Q: What does HSE06 hybrid DFT give for Sr2RhO3 in Immm, no. 71?
A: The theoretical E_gap is 1.41 eV.

Task: estimate the r2SCAN+rVV10 result for C8H7BaNO5 in P-1, no. 2.
Answer: mean Bader effective charge QB of Ba 1.68 e, mean Bader effective charge QB of C 0.46 e, mean Bader effective charge QB of O -1.30 e, mean Bader effective charge QB of N -1.24 e and mean Bader effective charge QB of H 0.34 e

Task: estimate the r2SCAN meta-GGA result for NaSiON in Pca21, no. 29.
Answer: distance to the convex hull 0.0 meV per atom, cohesive energy 5.26 eV/atom and mass density 2.92 g cm⁻³

Task: estimate the r2SCAN meta-GGA result for VWMo6 in P4/mmm.
Answer: absorptive part of the interband relative permittivity at 3 eV 23 and absorptive part of the interband relative permittivity at 5 eV 20

Task: estimate the r2SCAN+rVV10 result for CsK2AuO in P4/mmm.
Answer: minimum potassium–oxygen bond distance d_min 2.60 angstrom, minimum cesium–oxygen bond distance d_min 2.87 angstrom and minimum cesium–gold bond distance d_min 3.68 angstrom

Q: What does r2SCAN meta-GGA give for Rh3Pt5 in P4/mmm, no. 123?
A: The ρλ figure of merit along the worst transport axis is 9.87 ×10⁻¹⁶ Ω m² and the current spin polarisation P is -5 %.

Q: What does r2SCAN+rVV10 give for K2TlAgCl5 in P4/mmm, no. 123?
A: The Fermi-level DOS including spin-orbit effects is 0.23 per eV per atom.

Q: What does r2SCAN+rVV10 give for KMgNpCl6 in P-31c?
A: The ΔE to next VB (same spin) is 0.00 eV and the separation of the valence-band edges of the two spin channels is 2.74 eV.